First-principles data

Compound, Space group, Case, Functional, Result
SrCaCo4Ge4, "Cmmm, no. 65", -, r2SCAN, calculated band gap 0.0 eV
Sc2Cl2IBr3, "P1, no. 1", -, rVV10, direction-averaged hole mass mh (harmonic mean) 1.182 m_0; Voigt–Reuss–Hill shear modulus 7.25 GPa; polycrystalline Young's modulus (Hill) 18.70 GPa; maximum phonon frequency at Γ (simulation cell) 305.0 cm⁻¹; ΔE_mix vs. C2/m ScClI2 and C2/m ScClBr2 3.865 meV atom⁻¹; Hill-averaged Poisson ratio 0.289
RbGaGeBr6, "P312, no. 149", with the lattice vectors of RbScGeBr6, r2SCAN, calculated band gap 2.4 eV
CaInAuAl, "Cmc21, no. 36", -, r2SCAN+SOC, atomic volume 22 Å3/atom